Simulation summary

With one-shot HSE06 on r²SCAN+rVV10 orbitals and geometries, we obtain for a free-standing (101) slab of tetragonal (P42/nmc) ZrO2 with 2 cation layers (indexed on a 3.6 × 3.6 × 5.2 Å cell, with 4 H2O taken up on each face per 45 Å² cell) (remark: this method missed its lab check; sensitive to the arrangement of H; the k-mesh can miss a band edge) an ionization energy (IE) from the bulk VBM to the mean vacuum level of the two faces of 6.74 eV.